DFT results

crystal	space group	system	theory	remark	electronic density of states near the Fermi level (within about 0.4 eV) [states/eV per atom]
YZnGe	P63/mmc	Cu substituting for Zn, 1 in 12	r²SCAN+D3(BJ)-ATM	-	0.218
Nb<sub>7</sub>WCo<sub>16</sub>	P-43m, #215	-	r2SCAN meta-GGA	-	1.448
ZrI<sub>2</sub>Cl	Amm2, #38	Cl-site F, 25% F substitution	rVV10	-	0.600
Pd<sub>5</sub>CuSn<sub>2</sub>	Pbam, #55	neutral Pd vacancy (site 1 of 3), 32-site supercell	r2SCAN meta-GGA	-	0.360
NiAs-type aluminum arsenide	-	-	SCAN+rVV10	-	0.183
Sr<sub>3</sub>MgCu<sub>3</sub>	P2<sub>1</sub>/m, #11	-	r²SCAN+rVV10	-	0.571
La2YSb2	P4/mbm	neutral Sb vacancy, 30-atom cell	r²SCAN+SOC	-	0.949
ordered NbW<sub>1.5</sub>Mo<sub>0.5</sub>C<sub>3</sub>	Pmm2, #25	neutral C vacancy (site 3 of 6), 48-site supercell	r2SCAN meta-GGA	-	0.411
Mg<sub>4</sub>CuGa	I422, #97	Mg-site Cd, on 1 of 16 sublattice sites	r²SCAN+SOC	-	0.350
alpha-diniobium carbide	Pnma, #62	Nb-site Bi (site 2 of 2), on 1 of 16 sublattice sites	HSE06 hybrid DFT	-	0.288
PtPd5GeSi2	Amm2	Cd substituting for Pd (site 3 of 3), 1 in 20	HSE12s	-	0.153
Ca<sub>2</sub>Zn<sub>7</sub>In	C222, #21	Zn-site Li (site 3 of 5), on 1 of 21 sublattice sites	r²SCAN+D3(BJ)	-	0.411
SrAu8Ag3	Cm	Li substituting for Ag (next to 4 Ag and 12 Au), 16.7% Li	EV93	-	0.279
SrCu3O4	Cmmm	-	r2SCAN meta-GGA	doubtful	0.365
ordered Sc<sub>3</sub>In<sub>0.5</sub>Ga<sub>0.5</sub>	P4/mmm, #123	Ga-site Si, on 1 of 4 sublattice sites	r2SCAN meta-GGA	-	1.327
Ba<sub>2</sub>Au<sub>4</sub>Ga<sub>3</sub>Sn	C222, #21	-	OFR2	-	0.480
YNiSn	P31m, #157	neutral Sn on the Ni site (next to 6 Sn and 3 Y), 27-site supercell	v2-sregTM	-	0.417
1T-platinum ditelluride	-	Pt-site Ge, on 1 of 9 sublattice sites	HSE06 hybrid DFT	-	0.244
ZrRuAu2	P4/mmm	neutral Ru vacancy, 32-atom cell	r2SCAN meta-GGA	doubtful	0.415
MoRu6Al5	Immm	Fe substituting for Ru (next to 7 Al and 1 Mo), 1 in 12	r2SCAN meta-GGA	-	0.533
TaV<sub>2</sub>Ga	P4/mmm, #123	Ga-site Sn, 12.5% Sn substitution	r2SCAN meta-GGA	-	0.809
Sc<sub>5</sub>As<sub>4</sub>Se	C2/m, #12	As-site Sb (site 2 of 2), on 1 of 12 sublattice sites	r2SCAN meta-GGA	-	0.231
YAlGe	I4/mmm, #139	Al-site Cd, on 1 of 10 sublattice sites	optB88-vdW	-	0.408
NaBa<sub>3</sub>Ta<sub>2</sub>O<sub>9</sub>	P-3m1, #164	neutral Ba vacancy (site 1 of 2), 30-site supercell	HSE06 hybrid DFT	doubtful: a reported test of magnetic order or of stability may not show what is said of it	0.434
Co<sub>2</sub>AuAgSn<sub>4</sub>	P2/m, #10	-	HSE06 hybrid DFT	-	0.425
YScAu<sub>2</sub>Ge<sub>2</sub>	P3m1, #156	Au-site Ag (7-fold site), on 1 of 8 sublattice sites	DFT (PBEsol)	doubtful: the average over energy may be far from the value at the Fermi level itself, and can even change the other way	0.331
Sr2AuAg3Al4	P-4m2	-	r²SCAN-L	-	0.485
Sc<sub>6</sub>P<sub>2</sub>S<sub>3</sub>O	P-1, #2	neutral Sc vacancy (next to 3 P and 3 S), 36-site supercell	r2SCAN meta-GGA	-	0.358
ScRh<sub>4</sub>Ga<sub>3</sub>	R-3m, #166	neutral Sc on the Rh site (14-fold site), 32-site supercell	SCAN+rVV10	-	0.354
Ti2MoPd	P4/mmm	W substituting for Mo, 1 in 8	HSE06 hybrid DFT	-	0.500
Zr<sub>4</sub>AlN<sub>2</sub>	Cmcm, #63	N-site P, 25% P substitution	HSE06 hybrid DFT	-	0.321
LaNiCu<sub>11</sub>	P-1, #2	neutral Cu vacancy (next to 9 Cu, 2 La and 1 Ni), 26-site supercell	DFT (PBEsol)	-	0.399